Crystal, Space group, Case, Method, Remark, Result
zirconium disilicide (ZrSi2), "Cmcm, orthorhombic", "Os on the Si site, lowest-energy inequivalent site", RPBE on r²SCAN geometries, not checked against measurements, "Os impurity formation energy, referenced to bulk Os and bulk Si 1.22 eV"
Cl_O defect in a-In-Ga-O (In/Ga = 1/2), -, "O site originally coordinated by four Ga atoms at 1.88, 1.94, 2.03 and 2.07 Å", HSE06 (relaxed in HSE06), a learned potential made the glass; not checked against measurements; one site in one model; includes a lasting rearrangement of the glass, "O-vacancy filling reaction energy vs. ½Cl2 (q_empty = 0, q_filled = +1, EF at CBM, favorable below zero) -0.58 eV; O-vacancy filling reaction energy vs. ½Cl2 (q_empty = +2, q_filled = +1, EF at CBM, favorable below zero) -0.94 eV"
O vacancy near the interface of orthorhombic Hf0.5Zr0.5O2(100) on amorphous Al2O3, -, "0.1 Å into the orthorhombic Hf0.5Zr0.5O2 from interface 2, at a site bonded to 1 Al + 1 Hf + 1 Zr", TASK, one site in one model; a metastable level in HSE06; the same calculation in HSE06 missed its lab check, (+2/+1) charge transition level above the VBM of orthorhombic Hf0.5Zr0.5O2 4.25 eV; (+1/0) charge transition level above the VBM of orthorhombic Hf0.5Zr0.5O2 3.39 eV
Mo atom inserted into amorphous GeSe, -, "charge state +3, EF at midgap, averaged over the lowest-energy site of each cell", r²SCAN+rVV10 on r²SCAN geometries, not checked against measurements; a learned potential made the glass, heat of solution relative to bulk Mo 1.19 eV; solution energy relative to a free Mo atom -4.80 eV
pristine Ru(0001), -, "band of the antisymmetric deformation of CH3 bonded to N (the lower in wavenumber of 2 such; 2 modes per cell) at the reacting site before the step SiMe3* → SiMe2* + Me* (earlier: SiMe3(NMe2) dissociates at its bond to NMe2), cell area 1.0 nm²", GGA-PBEsol, such values missed their lab check in r2SCAN+rVV10, intensity-weighted band centre (harmonic) 1284 1/cm
diamond-cubic germanium, -, "substitutional S atom complexed with F in an interstitial position, defect charge -1, lattice constants taken from experiment", r²SCAN, such values missed their lab check; one k-point can split like atoms by about 0.3 eV, "initial-state Ge 2p ΔBE referenced to the defect-free host (1 atom, distance to defect center 2.4 Å, algebraic minimum over 2 nonequivalent sites at that distance) -0.97 eV; initial-state Ge 2p core-level binding energy shift relative to the pristine crystal for an atom 2.4 Å from the defect center (higher value of 2 inequivalent site types at that distance) 0.19 eV; initial-state contribution to the Ge 2p XPS binding-energy shift from the pristine crystal, averaged over 2 atoms 2.8 Å from the defect centre 0.16 eV; Ge 2p XPS binding energy shift from the pristine host (initial-state approximation, one atom 3.5 Å away from the defect center) -0.08 eV; initial-state contribution to the Ge 2p XPS binding-energy shift from the pristine crystal, averaged over 2 atoms 3.8 Å from the defect centre -0.33 eV; initial-state contribution to the Ge 2p XPS binding-energy shift from the pristine crystal, averaged over 2 atoms 3.9 Å from the defect centre -0.40 eV"
Si-site vacancy close to the interface of a HfO2/SiO2 bilayer on Si(001), -, "4-fold Si-coordinated site in Si, 7.2 Å away from interface 1, where the upper Si(001) face meets SiO2", HSE, one site in one model, net magnetic moment (spin only) in charge state +2 0.00 Bohr magnetons; minimum silicon–silicon separation across the vacancy in the +2 charge state 3.71 angstrom
molybdenum monocarbide (MoC), "P-6m2, hexagonal", "F in an interstitial position, lowest-energy site, F coordinated by 3 Mo and 6 C", r²SCAN, "rough, from a coarse k-mesh", trace of the relaxation volume tensor 10.0 Å^3
intermediate of the gas-phase ligand exchange Co(Me-amd)2 + AlH3 → CoH(Me-amd) + AlH2(Me-amd), -, "quartet, with both the old and the new bonds; Me-amd: N,N'-dimethylacetamidinate", r²SCAN-D4//ωB97X-D3(BJ), not checked against measurements, "H(298 K) − ΣH(free reactants, 298 K) -236.7 kJ mol⁻¹"
an O vacancy with added F near the interface of amorphous HfO2 on amorphous Al2O3, -, 5.5 Å into the amorphous HfO2 from interface 1, HSE, one site in one model; includes a wider rearrangement of the stack; not checked against measurements, "binding energy of F relative to interstitial F at 5.2 Å into the amorphous HfO2, positive for bound, EF at the a-HfO2 CBM -1.23 eV"
"transition state 1 of aqueous acid hydrolysis by H3O⁺ cleaving the Si-Ge bond of Si(OH)3-GeH3, modelling SiGe", -, "3 further explicit waters, etchant at 1 mol/L, associative path; at this point: Si-O forms", ωB97M-V/SMD//B3LYP-D4, -, Wiberg bond index of the Si–Ge bond to the leaving group 0.89; net atomic charge of the silicon centre from intrinsic atomic orbitals 1.55 e; charge of the departing Ge atom in the intrinsic atomic orbital basis 0.15 e; Wiberg bond order of the Si–O bond being formed 0.23
interstitial H in amorphous In-Ga-Zn-O with an In:Ga:Zn atomic ratio of 5:1:3, -, "N = 168 atoms, sample 6", r²SCAN + transition-state theory, "a learned potential made the glass; the activation energy is too high, to judge by measurements", "log10 D (cm²/s) at 100 °C, q = +1 -17.8; log10 D (cm²/s) at 200 °C, q = +1 -14.3"
interstitial H near the interface of amorphous La2O3 on amorphous SiO2, -, "1.6 Å into the amorphous La2O3 from interface 2, bonded to 1 La + 1 O at charge +1, bonded to 4 La at charge -1", TASK, "one site in one model; a metastable level in HSE06; includes a wider rearrangement of the stack; the H stays a proton, with its electrons on the stack's own atoms; not converged with the cell's size; its depth differs with its charge; the same calculation in HSE06 missed its lab check", "Et − Ev (0/-1), a-La2O3 1.59 eV"
gas-phase dissociation TeCl(NEt2) → TeCl + NEt2, -, -, r²SCAN-D4//ωB97X-D3(BJ), not checked against measurements, BDE at 0 K 1.77 eV
the reaction Ti(N(CH3)2)2Cl2* + H* → Ti(N(CH3)2)2Cl* + HCl* on Al-terminated γ-TiAl(110) precovered with 6.6 H per nm², -, 1.37 nm² cell, RPBE//rev-vdW-DF2, "the layer has a lower arrangement that the search missed; the layer rearranges into a lower form than its reference; only an estimate, as no saddle converged", "coverage-induced shift of the transition-state energy from its clean-surface value, both relative to the gas phase -0.33 eV"
clean AlN(000-1) with a 2×2 Al-adatom reconstruction, -, "reaction AsH3(g) → AsH2* + H* (dissociative adsorption; AsH2 goes to the Al adatom and H to the N rest atom) at an adatom and the nearest rest atom (bare Al and bare N), 1.00 nm² surface cell", r²SCAN+rVV10, -, length of the newly formed As-Al bond in the product 2.43 angstrom; length of the newly formed H-N bond in the product 1.02 angstrom
fcc Cu bicrystal with substitutional Ti at its Σ5 (210)[001] symmetric tilt boundary, -, "coverage of 1 Ti per 0.14 nm² of grain boundary, strained in tension perpendicular to the boundary at 0 K without Poisson contraction, 30-site bicrystal supercell with a smallest lateral dimension of 3.6 Å and boundaries separated by 12 Å", r²SCAN, -, "σ̄_lat at peak normal stress, tension positive 11.9 GPa; boundary-plane shear stress at maximum normal stress 0.0 GPa"
"indium zinc oxide (amorphous, 1 In per 3 Zn)", -, "H atom (neighbours Zn at 1.61 Å (which has 3 O), Zn at 2.04 Å (4 O), In at 2.31 Å (5 O); nearest O at 2.66 and 2.80 Å) at an O vacancy holding one H (charge +1; as H on metal; the missing O was bonded to 1 In and 3 Zn; nearest metals Zn at 1.7 Å, Zn at 2.2 Å, In at 2.2 Å, Zn at 2.5 Å and Zn at 3.2 Å)", LAK on r²SCAN geometries, "such values missed their lab check, which had only other elements; a learned potential made the glass", quadrupolar coupling C_Q(²H) 0.060 MHz; quadrupolar asymmetry 0.25
interstitial Ge in amorphous SiBCN containing 8% H, -, "charge state 0, ground-state site in each structural model, averaged over models", r²SCAN, this method missed its lab check; the glass is a bond-switching model; the guest binds to a flaw of the glass in some cells, NN distance around Ge 1.99 angstrom
zinc-blende gallium monoarsenide, -, "Ag on the Ga site, charge -1, spin 1/2, about C1 symmetry, nucleus: As with 4 Ga at 2.46 to 2.47 Å, 3.96 Å from the atom with the most spin", DD-PBE0 on HSE06 geometries, sensitive to the k-mesh, atomic spin population (Voronoi partitioning) 0.041 electrons
(-111) facet of monoclinic HfO2 hydroxylated to 2.3 terminal and 2.3 bridging OH sites per nm², -, "band of the Zr-O stretch of O bonded to two Hf and Zr (mixed with the skeletal bend at Hf bonded to Cl and six O; one mode per cell) at the reacting site after the step O-H* + ZrCl4 → O-ZrCl3* + HCl, cell area 1.3 nm²", rev-vdW-DF2, the product may have lower forms, average bond length for the stretching mode 2.006 angstrom
V_Ga + H near the interface of Al0.25Ga0.75N strained to the in-plane lattice of GaN(0001), -, "4.2 Å into the Al0.25Ga0.75N from interface 1, the Ga face, (0001), of GaN against Al0.25Ga0.75N", HSE, one site in one model; a broken-symmetry spin state; this method missed its lab check, "isotropic hyperfine coupling constant A_iso of the 14N nucleus with the most spin density, charge state +1 29.0 MHz"
"Ge–H bond of Ge(SiH3)3–H, a SiGe cluster model, cleaved by OH⁻ with N(CH3)4⁺ in water", -, "explicit solvation +3 H2O, 1 M etchant, components pre-bound, second alternative to the lowest path located, associative (addition first)", r²SCAN-D4/SMD//B3LYP-D4, this method missed its lab check; ωB97M-V's barriers for Ge and SiGe are far above those from measured etch rates, Gibbs free energy barrier at 25 °C (largest rise from the reactants or any preceding minimum) 113.8 kJ mol⁻¹
rhombohedral perovskite lanthanum aluminium oxide, -, "Co on the Al site, charge-state-specific ground-state geometry", HSE, "rough, as the host's stress is far from linear; the supercell may bias an open shell's anisotropy; not checked against measurements", "lowest eigenvalue of the elastic dipole tensor in charge state -1, with the Fermi level at the VBM (positive for lattice expansion) 9.9 eV; P2 (principal elastic dipole components ordered P1 ≤ P2 ≤ P3, positive = expansive), q = -1, EF = E_VBM 12.3 eV; largest elastic dipole eigenvalue at charge -1, Fermi energy at the valence-band maximum (positive if the lattice expands) 12.3 eV"